{"compound": "B2Al3As4Sb", "space_group": "Imm2", "method": "TASK", "conduction-band effective mass [m0]": 0.21}
{"compound": "Cs2H2Te", "space_group": "C2/c", "method": "LDA", "conduction-band effective mass [m0]": 0.57}
{"compound": "Al4GaAs5", "space_group": "I-4m2", "system": "-1% strain applied along the [110] axis", "method": "PBEsol", "conduction-band effective mass [m0]": 0.32}
{"compound": "K2CaSe2", "space_group": "P-3m1", "system": "(10-10) in-plane biaxial strain of +1.6%", "method": "PBEsol", "conduction-band effective mass [m0]": 0.25}
{"compound": "SeOI2", "space_group": "Pmmn", "method": "AK13", "conduction-band effective mass [m0]": 0.42}
{"compound": "In4Cs4As3P", "space_group": "P1", "method": "r2SCAN", "remark": "doubtful", "conduction-band effective mass [m0]": 0.29}
{"compound": "AlGa3In2As6", "space_group": "C222", "method": "PBEsol", "remark": "doubtful: the gap is so narrow that the bands may be inverted", "conduction-band effective mass [m0]": 0.02}
{"compound": "BaInAlO4", "space_group": "I4mm", "method": "PBEsol", "conduction-band effective mass [m0]": 0.26}